monoclinic HfO2 (P21/c), Mg on Hf's site next to a vacancy of O, in its lowest form at each charge by DFT-r2SCAN (remark: its two charges lie on unlike sites or axes; not checked against measurements) → (2-/-) defect level above the top of the valence band 4.24 eV, d(E_T − E_V)/dp, -1/-2 level 6 meV/GPa, pressure coefficient of E_C − ε(-1/-2) 0 meV/GPa
zirconia (#29), O-site Se (SeO), on the 4a site with 3 Zr + 1 O neighbours at a mean 2.23 Å by G0W0@r2SCAN + r2SCAN relaxation energies (remark: an unsure finite-size correction; the host's gap may be too narrow; not converged with the cell's size; not checked against measurements) → (2+/4+) defect level above the top of the valence band 1.28 eV
3C-SiC (F-43m), B on Si's site next to B on Si's site, in its lowest form at each charge by DD-r2SCAN (remark: the pair may not be bound; not checked against measurements) → (2-/-) defect level above the top of the valence band 1.40 eV, d(E_T − E_V)/dp, -1/-2 level -10 meV/GPa, pressure coefficient of E_C − ε(-1/-2) 8 meV/GPa
beta-silicon nitride, C–H defect pair (C_Si–H_i), net spin 1 μB at charge 0 and 0 μB at charge -1, in a metastable form at charge 0 by DFT-r2SCAN (remark: it has rearranged away from the named sites; one charge is never the lowest (negative U); this method missed its lab check) → (-/0) defect level above the top of the valence band 1.20 eV, (-/0) defect level below the bottom of the conduction band 3.79 eV
molybdenite (molybdenum disulfide) (#194), Mo-site Sr (SrMo) by DD-RSH-CAM (remark: a lower state may be missing; the carriers may be the host's own) → (2-/-) defect level above the top of the valence band 0.90 eV, (2-/-) defect level below the bottom of the conduction band 0.57 eV
θ-alumina (#12), oxygen divacancy (VO–VO), in its lowest form at each charge by DD-r2SCAN (remark: its two charges lie on unlike sites or axes; not checked against measurements) → (0/2+) defect level above the top of the valence band 4.61 eV, d(E_T − E_V)/dp, +2/0 level -17 meV/GPa, pressure coefficient of E_C − ε(+2/0) 62 meV/GPa